Calculated properties

As measured, BaCdSb2 (I4/mmm) has a density of 6.56 g/cm³ (SrZnBi2 type, single crystal, X-ray density, X-ray diffraction) and a = 4.558, c = 24.16 Å (SrZnBi2 type, single crystal, X-ray diffraction). BaCdSb2 [I4/mmm] was studied in PBE, where its theoretical density equals 6.208 g/cm³, its nearest-neighbor distance averaged over all atoms equals 3.203 Å, its lattice constant a equals 4.610 Å, its unit cell dimension c equals 24.83 Å and its average of the 4 shortest interatomic distances from the Cd site equals 2.971 Å. HfZrO4 (HZO) [P-4m2, #115] (-1.5% [001] uniaxial strain) was studied in PBE, where its mean atomic volume equals 11.2 Å³/atom.